Relaxed structures from a DFT study of Mo at the coincidence interface of Cu(111) with Si-terminated 3C-SiC(111)

They can include metastable forms and reference structures, such as a clean host or a free molecule. Learned potentials proposed many of the starting structures, and made any amorphous part.

A slab (C36Cu90MoSi36, net moment 9 μB), relaxed in r2SCAN with the first 31 atoms held:
163
Lattice="8.8487 2.1895 0 -6.3205 6.5684 0 0 0 35.41" pbc="T T F"
Si -2.102 2.193 14.074
Si 0.854 2.906 14.081
Si 3.801 3.646 14.077
Si -4.214 4.379 14.081
Si -1.255 5.105 14.096
Si 1.691 5.828 14.074
Si -6.311 6.565 14.053
Si -3.354 7.295 14.074
Si -0.404 8.031 14.081
C 4.23 1.941 14.643
C 2.111 4.127 14.643
C 5.064 4.869 14.643
C 1.278 1.195 14.693
C 7.186 2.686 14.693
C -0.829 3.401 14.708
C -2.944 5.589 14.708
C 0.008 6.327 14.708
C 2.941 7.057 14.693
Cu -1.25 2.238 16.516
Cu -0.014 4.308 16.505
Cu -2.566 4.429 16.505
Cu -3.741 6.535 16.516
Cu 1.226 6.544 16.516
Cu -6.311 6.565 16.517
Cu -1.185 6.579 16.505
Cu 1.317 2.078 16.568
Cu 3.895 2.175 16.596
Cu 6.401 2.278 16.568
Cu 2.481 4.3 16.596
Cu 5.029 4.463 16.596
Cu 3.686 6.581 16.568
Si -2.099 2.188 6.505
Si 0.851 2.918 6.506
Si 3.802 3.646 6.503
Si -4.202 4.376 6.505
Si -1.255 5.106 6.501
Si 1.694 5.834 6.505
Si -6.311 6.566 6.502
Si -3.36 7.295 6.505
Si -0.413 8.024 6.505
C 1.273 1.214 7.109
C 4.223 1.943 7.118
C 7.172 2.673 7.109
C -0.834 3.404 7.114
C 2.116 4.132 7.118
C 5.066 4.863 7.118
C -2.939 5.593 7.114
C 0.009 6.321 7.114
C 2.959 7.052 7.109
Si 1.274 1.214 9.018
Si 4.224 1.943 9.024
Si 7.172 2.673 9.018
Si -0.835 3.403 9.023
Si 2.116 4.132 9.024
Si 5.065 4.863 9.024
Si -2.939 5.593 9.023
Si 0.009 6.321 9.023
Si 2.959 7.051 9.018
C -0.412 1.699 9.636
C 2.537 2.428 9.643
C 5.489 3.16 9.643
C -2.519 3.891 9.647
C 0.429 4.618 9.647
C 3.379 5.351 9.643
C -4.626 6.079 9.636
C -1.675 6.808 9.647
C 1.274 7.539 9.636
Si -0.412 1.701 11.539
Si 2.538 2.428 11.547
Si 5.488 3.161 11.547
Si 3.378 5.349 11.547
Si -4.625 6.078 11.538
Si 1.272 7.538 11.538
Si -2.521 3.892 11.553
Si 0.429 4.616 11.553
Si -1.673 6.809 11.553
C -2.092 2.188 12.164
C 0.85 2.909 12.166
C 3.801 3.646 12.157
C -4.21 4.381 12.166
C -1.255 5.106 12.182
C 1.69 5.839 12.164
C -6.311 6.565 12.155
C -3.363 7.289 12.164
C -0.405 8.027 12.166
Cu -0.007 1.45 18.613
Cu 2.555 1.457 18.621
Cu 5.098 1.454 18.613
Cu -1.278 3.648 18.586
Cu 1.258 3.618 18.613
Cu 3.803 3.644 18.629
Cu 6.321 3.657 18.62
Cu 0.018 5.813 18.587
Cu 2.531 5.817 18.621
Cu -5.043 5.852 18.612
Cu -2.506 5.854 18.585
Cu 5.052 5.862 18.614
Cu 1.289 8.011 18.612
Cu 1.271 0.724 20.68
Cu -2.523 2.914 20.673
Cu -0.001 2.909 20.669
Cu 2.534 2.91 20.687
Cu 5.068 2.908 20.689
Cu 7.593 2.908 20.681
Cu -3.782 5.111 20.673
Cu -1.259 5.102 20.658
Cu 1.269 5.094 20.674
Cu 3.8 5.104 20.688
Cu -2.512 7.292 20.675
Cu 0.019 7.283 20.673
Cu 2.54 7.29 20.683
Cu -1.258 2.178 22.735
Cu 1.265 2.177 22.739
Cu 3.798 2.177 22.743
Cu 6.331 2.175 22.741
Cu -2.524 4.366 22.732
Cu -0.002 4.368 22.732
Cu 2.53 4.368 22.74
Cu 5.062 4.369 22.738
Cu -3.784 6.557 22.738
Cu -1.255 6.555 22.734
Cu 1.272 6.553 22.743
Cu 3.8 6.561 22.745
Cu 2.534 8.744 22.748
Cu 0.003 1.448 24.807
Cu 2.529 1.446 24.8
Cu 5.063 1.446 24.8
Cu -1.263 3.637 24.798
Cu 1.262 3.638 24.798
Cu 3.793 3.64 24.8
Cu 6.325 3.638 24.798
Cu -5.051 5.828 24.812
Cu -2.522 5.823 24.798
Cu 0.003 5.827 24.807
Cu 2.532 5.826 24.812
Cu 5.057 5.824 24.807
Cu 1.268 8.014 24.813
Cu 1.268 0.717 26.871
Cu -2.524 2.903 26.859
Cu -0.002 2.905 26.859
Cu 2.529 2.904 26.861
Cu 5.059 2.901 26.861
Cu 7.59 2.903 26.861
Cu -3.789 5.087 26.862
Cu -1.263 5.089 26.86
Cu 1.263 5.094 26.864
Cu 3.796 5.087 26.873
Cu -2.528 7.279 26.861
Cu -0.003 7.281 26.873
Cu 2.532 7.281 26.874
Cu -1.279 2.176 28.911
Cu 1.218 2.16 28.929
Cu 6.372 2.189 28.93
Cu 0.009 4.345 28.911
Cu -2.513 4.375 28.911
Cu 2.493 4.397 28.93
Cu 5.072 4.411 28.931
Cu -6.298 6.55 28.918
Cu -3.8 6.502 28.927
Cu -1.225 6.516 28.93
Cu 3.784 6.536 28.918
Cu 1.259 6.571 28.918
Mo 3.795 2.173 29.057
